According to transition-state theory on ωB97M-V//r2SCAN+rVV10, the reaction O-H* + Hf(NMe2)4 → O-Hf(NMe2)3* + HNMe2 (Hf(NMe2)4 = tetrakis(dimethylamido)hafnium) at a full inhibitor layer of (dimethylamino)dimethyl(3,3,3-trifluoropropyl)silane (bound by SiMe2(C2H4CF3)(NMe2) + H* → SiC5H10F3* + C2H7N; 1.7 per nm²), less one molecule per cell, on amorphous HfO2 surface with an OH density of 6.7 nm⁻² (1.19 nm² cell, gas at 10 Pa) (remark: not checked against measurements; from a constrained structure, not a true saddle; one patch of a glass that a learned potential made; the true top may be higher; with estimated vibrations) has a log10(k/s⁻¹) from the adsorbed state at 250 °C of 9.3 and a log10 of the reactive sticking coefficient at 250 °C of -0.4. According to transition-state theory on r2SCAN+rVV10, the reaction [C4H9O3P]H* + MoCl5 → [C4H9O3P]MoCl4* + HCl at a full inhibitor layer of butylphosphonic acid (bound by BuPO3H2 → PC4H10O3* + ½ H2; 5.2 per nm²) on bare TaN(100) (cubic, distorted) (1.54 nm² cell, gas at 10 Pa) (remark: not checked against measurements; each molecule is taken to wait as the bound ion; its electronic state is in doubt; the adsorbed precursor is ionized, so this holds only at about one per cell; the ideal slab's distortion is peculiar to this cell; with estimated vibrations) has a k_B T² d ln k/dT for the reaction from the adsorbed state at 400 °C of 2.67 eV, a log10 of the prefactor of the reaction from the adsorbed state in s⁻¹ at 400 °C of 10.4 and a log10(k/s⁻¹) from the adsorbed state at 400 °C of -9.5. At the transition-state theory on r2SCAN+rVV10 level, the reaction [C4H9O3P]H* + Hf(MeCp)2Me(OMe) → [C4H9O3P]Hf(MeCp)2(OMe)* + CH4 (Hf(MeCp)2Me(OMe) = methoxo(methyl)bis(methylcyclopentadienyl)hafnium) at a full inhibitor layer of butylphosphonic acid (bound by BuPO3H2 → PC4H10O3* + ½ H2; 5.4 per nm²) on bare Cu(111) surface (1.48 nm² cell, gas at 10 Pa) (remark: not checked against measurements; from a constrained structure, not a true saddle; with estimated vibrations) shows a log10 of the prefactor of the reaction from the adsorbed state in s⁻¹ at 250 °C of 11.6. At the RPBE//r2SCAN+rVV10 level, the reaction C4H7O* + H2 → butanal + H* at a full inhibitor layer of butanal (bound by butanal → C4H7O* + ½ H2; 5.4 per nm²) on bare Pt(111) (1.67 nm² cell) (remark: r2SCAN+rVV10 missed its lab check on layers' densities and losses; a barrierless path may exist; a higher saddle may lie on the way; an unconfirmed saddle) shows an energy of the transition state with respect to the separated reactants of 1.02 eV.